one Al atom on free-standing monolayer 1H-WS2 with a vacancy of one W and three of its S neighbours (cut from the upper face) was studied in HSE06+rVV10 on r2SCAN+rVV10 geometries (remark: not checked against measurements; leaving the opening costs more), where its barrier to pass through the sheet from where it lands (from above) equals 1.63 eV and its barrier to pass through the sheet from where it lands (from below) equals 0.00 eV.
one hafnium atom on an unsupported 1H-TaS₂ monolayer with a pair of sulfur vacancies stacked directly above one another in the two faces was studied in rev-vdW-DF2 (remark: not checked against measurements), where its barrier to pass through the sheet from where it lands equals 2.22 eV.
Zn single atom on a free-standing 1H-MoS₂ monolayer with a single O-for-S substitution in the top S layer was studied in HSE06+rVV10 on r2SCAN+rVV10 geometries (remark: not checked against measurements), where its barrier to pass through the sheet from where it lands (from above) equals 4.89 eV and its barrier to pass through the sheet from where it lands (from below) equals 4.74 eV.
Within HSE06+rVV10 on r2SCAN+rVV10 geometries, one Co atom on free-standing graphene with a trivacancy (remark: not checked against measurements; leaving the opening costs more) is found to have a barrier to pass through the sheet from where it lands of 0.04 eV.
Within RPBE on r2SCAN+rVV10 geometries, one Ti atom on free-standing monolayer 1H-MoSe2 with a vacancy of one Mo and three of its Se neighbours (cut from the upper face) (remark: not checked against measurements; assumes that the spin changes freely; leaving the opening costs more) is found to have a barrier to pass through the sheet from where it lands (from above) of 1.15 eV and a barrier to pass through the sheet from where it lands (from below) of 1.14 eV.
free-standing monolayer 1H-MoS₂ with one Re_Mo substitutional defect and one adsorbed Sb atom was studied in r2SCAN+rVV10 (remark: not checked against measurements; a trap on the path costs more to leave), where its barrier to pass through the sheet from where it lands equals 5.72 eV.
one antimony atom on an unsupported 1H-phase TaS₂ monolayer with one sulfur vacancy on the upper side was studied in RPBE on rev-vdW-DF2 geometries (remark: not checked against measurements), where its barrier to pass through the sheet from where it lands (from above) equals 4.13 eV and its barrier to pass through the sheet from where it lands (from below) equals 3.06 eV.
Within r2SCAN+rVV10, one Mo atom on free-standing graphene with a four-atom hole (one C and its three neighbours) whose 6 rim atoms each carry one H (remark: not checked against measurements; may not be converged; leaving the opening costs more) is found to have a barrier to pass through the sheet from where it lands of 0.31 eV.
single In atom on free-standing graphene with a six-atom vacancy (one ring removed) whose 6 edge atoms are each terminated by one F was studied in HSE06+rVV10 on r2SCAN+rVV10 geometries (remark: not checked against measurements; may not be converged; a trap on the path costs more to leave), where its barrier to pass through the sheet from where it lands equals 0.73 eV.
Within RPBE on r2SCAN+rVV10 geometries, one Pd atom on free-standing pristine monolayer InSe (remark: not checked against measurements; a trap on the path costs more to leave) is found to have a barrier to pass through the sheet from where it lands of 0.40 eV.
Within HSE06+rVV10 on r2SCAN+rVV10 geometries, a single Al adatom on free-standing monolayer h-BN with an H-terminated six-atom ring vacancy (6 rim atoms, one H each) (remark: not checked against measurements) is found to have a barrier to pass through the sheet from where it lands of 1.09 eV.
Within RPBE on r2SCAN+rVV10 geometries, one Sn atom on free-standing graphene with a divacancy whose 4 rim atoms each carry one H (remark: not checked against measurements) is found to have a barrier to pass through the sheet from where it lands of 2.57 eV.
Within rev-vdW-DF2 on r2SCAN+rVV10 geometries, one Bi atom on free-standing monolayer 1H-MoSe2 with one Se vacancy in the upper face (remark: not checked against measurements; the saddle is unconfirmed) is found to have a barrier to pass through the sheet from where it lands (from above) of 6.75 eV and a barrier to pass through the sheet from where it lands (from below) of 3.84 eV.
Within HSE06+rVV10 on r2SCAN+rVV10 geometries, one Mo atom on free-standing monolayer h-BN with a single B vacancy whose 3 rim atoms are replaced by O (remark: not checked against measurements; assumes that the spin changes freely) is found to have a barrier to pass through the sheet from where it lands of 3.38 eV.
an isolated Au atom on suspended defect-free single-layer 2H-WSe₂, strained 4% biaxially in tension was studied in HSE06+rVV10 on r2SCAN+rVV10 geometries (remark: not checked against measurements), where its barrier to pass through the sheet from where it lands equals 2.00 eV.
single-atom Mn on a suspended graphene sheet with a 4O-substituted divacancy rim was studied in rev-vdW-DF2 on r2SCAN+rVV10 geometries (remark: not checked against measurements; assumes that the spin changes freely), where its barrier to pass through the sheet from where it lands equals 0.70 eV.
Within RPBE on r2SCAN+rVV10 geometries, a single Ca atom on free-standing graphene with a divacancy whose rim is decorated with one H on each of its 4 atoms (remark: not checked against measurements) is found to have a barrier to pass through the sheet from where it lands of 1.74 eV and a barrier to pass through the sheet from its deepest site of 1.86 eV.
W adatom on freestanding pristine h-BN monolayer, biaxially stretched by 6% was studied in HSE06+rVV10 on r2SCAN+rVV10 geometries (remark: not checked against measurements; assumes that the spin changes freely), where its barrier to pass through the sheet from where it lands equals 1.96 eV.
individual Pt atom on a free-standing 1H-TaS₂ membrane with a single-atom Ta vacancy was studied in RPBE on rev-vdW-DF2 geometries (remark: not checked against measurements; leaving the opening costs more), where its barrier to pass through the sheet from where it lands equals 0.17 eV and its barrier to pass through the sheet from its deepest site equals 0.34 eV.
one Fe atom on free-standing monolayer h-BN with a four-atom hole (one N and its three neighbours) whose 6 rim atoms are replaced by O was studied in RPBE on r2SCAN+rVV10 geometries (remark: not checked against measurements), where its barrier to pass through the sheet from where it lands equals 0.88 eV.
one Mg atom on free-standing graphene with a trivacancy was studied in r2SCAN+rVV10 (remark: not checked against measurements; leaving the opening costs more), where its barrier to pass through the sheet from where it lands equals 0.19 eV.
Within rev-vdW-DF2 on r2SCAN+rVV10 geometries, single V adatom on a free-standing pristine InSe monolayer (remark: not checked against measurements; a trap on the path costs more to leave; the highest hop lies on one face, not in the crossing) is found to have a barrier to pass through the sheet from where it lands of 0.20 eV.
single Cu atom on freestanding 1H-phase MoS₂ monolayer with both S atoms removed from each of two neighbouring columns was studied in RPBE on r2SCAN+rVV10 geometries (remark: not checked against measurements; leaving the opening costs more), where its barrier to pass through the sheet from where it lands equals 1.90 eV.
Within r2SCAN+rVV10, an isolated Li atom on suspended single-layer h-BN with a V_B defect whose 3 nearest-neighbour atoms are replaced by O (remark: not checked against measurements) is found to have a barrier to pass through the sheet from where it lands of 0.94 eV.
an isolated In atom on suspended single-layer h-BN with a V_B defect whose 3 nearest-neighbour atoms are replaced by O was studied in HSE06+rVV10 on r2SCAN+rVV10 geometries (remark: not checked against measurements), where its barrier to pass through the sheet from where it lands equals 4.99 eV.
single Cr atom on freestanding pristine monolayer 1H-MoS₂ was studied in RPBE on r2SCAN+rVV10 geometries (remark: not checked against measurements; assumes that the spin changes freely), where its barrier to pass through the sheet from where it lands equals 2.63 eV.
one Sr atom on free-standing graphene with a six-atom hole (one ring) whose 6 rim atoms each carry one H was studied in rev-vdW-DF2 on r2SCAN+rVV10 geometries (remark: not checked against measurements; assumes that the spin changes freely), where its barrier to pass through the sheet from where it lands equals 1.72 eV.
one In atom on free-standing monolayer 1H-MoTe2 with one Te vacancy in the upper face was studied in r2SCAN+rVV10 (remark: not checked against measurements; assumes that the spin changes freely), where its barrier to pass through the sheet from where it lands (from above) equals 3.70 eV and its barrier to pass through the sheet from where it lands (from below) equals 2.64 eV.
Within r2SCAN+rVV10, single Ag atom on free-standing graphene with a six-atom vacancy (one ring removed) whose 6 edge atoms are each terminated by one F (remark: not checked against measurements) is found to have a barrier to pass through the sheet from where it lands of 1.88 eV.
Within HSE06+rVV10 on r2SCAN+rVV10 geometries, individual Cs atom on a free-standing 1H-WSe₂ membrane with a single-atom W vacancy (remark: not checked against measurements) is found to have a barrier to pass through the sheet from where it lands (from above) of 4.51 eV and a barrier to pass through the sheet from where it lands (from below) of 4.51 eV.
Within HSE06+rVV10 on r2SCAN+rVV10 geometries, single Y atom on freestanding graphene with a H-terminated four-atom hole (one C and its three neighbours), one H on each of 6 rim atoms (remark: not checked against measurements; leaving the opening costs more) is found to have a barrier to pass through the sheet from where it lands of 0.41 eV.
Within rev-vdW-DF2 on r2SCAN+rVV10 geometries, single Cr atom on free-standing graphene with a six-atom vacancy (one ring removed) whose 6 edge atoms are each terminated by one H (remark: not checked against measurements; assumes that the spin changes freely) is found to have a barrier to pass through the sheet from where it lands of 1.20 eV.